{"formula": "V8Pt", "case": "film, in (101) orientation,, roughly 11 Å in thickness, a {310} face of the cubic parent, outermost vanadium substituted with niobium", "xc": "HSE06", "work function Φ [eV]": 3.64}
{"formula": "orthorhombic WPd4Au(110) surface", "sg": "Pmmm", "case": "9.1-Å-thick slab", "xc": "HSE12", "work function Φ [eV]": 4.87}
{"formula": "CoSe2", "sg": "P-3m1", "case": "sheet, 3 layers", "xc": "HSE06", "work function Φ [eV]": 6.13}
{"formula": "orthorhombic Ni2GeSi(010) surface", "sg": "Pmc2_1", "case": "16.9-Å-thick slab", "xc": "r2SCAN", "work function Φ [eV]": 4.35}